{"compound": "monoclinic SbPO4 (antimony phosphate)", "space_group": "P21/m", "system": "(0 1 0)-oriented surface, 10.9 Å thick film", "method": "PBE+D3", "remark": "doubtful: it includes the strain energy of another functional's geometry", "surface energy [J/m2]": 0.40}
{"compound": "rhombohedral ordered In0.5Ga0.5Se", "space_group": "R3m", "system": "nanosheet, 1 monolayer", "method": "PBE0@PBE", "computed smallest direct gap [eV]": 3.112}
{"compound": "zinc metagermanate ilmenite", "system": "(11-20)-oriented surface, 10.0 Å thick film", "method": "vdW-DF", "remark": "doubtful: the cells may differ in a second way, such as a distortion that only some of them made, so their differences needn't come from the stated change", "electron affinity [eV]": 5.26}
{"compound": "orthorhombic AgTlSe", "space_group": "Pnma", "system": "(0 1 0)-oriented surface, 9.4 Å thick film", "method": "HSE06@PBE", "computed smallest direct gap [eV]": 1.885}
{"compound": "SnSiO4", "space_group": "Pc", "method": "LAK", "computed smallest direct gap [eV]": 3.894}
{"compound": "stannite copper cadmium tin sulfide", "space_group": "I-42m", "system": "neutral cadmium-on-sulfur antisite, pure-element reservoirs, 32-atom supercell", "method": "MACE-MPA-0 (machine-learned potential)", "formation energy [eV]": 1.67}
{"compound": "rhombohedral InGaSSe", "space_group": "R3m", "system": "nanosheet, 1 monolayer", "method": "r2SCAN meta-GGA", "remark": "doubtful", "ionization energy [eV]": 6.11}
{"compound": "ThCr2Si2-type BaRh2As2", "space_group": "I4/mmm", "system": "Pt substituting for Rh, 25% Pt", "method": "rSCAN", "density of states within about 0.4 eV of the Fermi level [states/eV per atom]": 0.738}
{"compound": "YSc4N5", "space_group": "R-3m", "system": "C substituting for N (site 2 of 3), 6.67% C", "method": "DFT (PBEsol)", "lattice constant a [Å]": 3.228, "lattice constant c [Å]": 39.49, "mean distance from the doped site to its 6 nearest neighbours [Å]": 2.286, "change in volume per atom [%]": 0.776}
{"compound": "6H-zinc sulfide", "space_group": "P63mc", "system": "(10-10)-oriented surface, 4.4 Å thick film", "observed": "ZnS (cubic, F-43m): electron affinity 3.9 eV (298 K)", "method": "DFT (PBEsol)", "electron affinity [eV]": 4.18}
{"compound": "rhombohedral ScInAl2O6", "space_group": "R3", "method": "DFT (PBEsol)", "volume [Å³/atom]": 10.4}
{"compound": "rhombohedral tungsten disulfide", "system": "nanosheet, layer count 3", "method": "revTPSS", "mean electron effective mass [m_e]": 0.30}